Crystal  Case  Theory  Remark  Energy change on moving the solute from a substitutional site in bulk CuAl$_2$ to the segregation site [eV]
Zn substitutional for Al at the θ-CuAl$_2$ (211) twin boundary  most open Al substitutional site, solute coverage 1/0.74 nm⁻²  r²SCAN  not checked against measurements  -0.12